1. MgLaIrGe2 [I-4m2], (100) surface, 12.5 Å film: r2SCAN meta-GGA γ$_{surf}$ 1.31 J/m²
2. ZrCuGa [Pnma, orthorhombic], (100) surface, film thickness 12.9 Å: r2SCAN+SOC (remark: doubtful: it includes the strain energy of another functional's geometry) γ$_{surf}$ 2.11 J/m²
3. PdAu$_{4}$Al [Amm2, orthorhombic], (010) surface, film thickness 4.0 Å: N12 (remark: doubtful: it includes the strain energy of another functional's geometry) γ$_{surf}$ 1.18 J/m²
4. BaNi2Si [Pmmn], (100) surface, 4.0 Å film: HSE06 hybrid DFT (remark: doubtful: it includes the strain energy of another functional's geometry) γ$_{surf}$ 1.06 J/m²